DFT results

NaTl (P63/mmc), (10-11) surface / r2SCAN+rVV10 / work function Φ 2.9 eV
NbW4 (R-3m, #166), (01-18) facet / r²SCAN / specific surface energy 3.5 J m-2
GeF3 (Fm-3m, #225) / r²SCAN / average volume per atom 16 Å³ per atom
ZnPbBiSb (R3m), (01-12) surface / r2SCAN+rVV10 (remark: perhaps lowered by a distortion) / specific surface energy 0.5 J m-2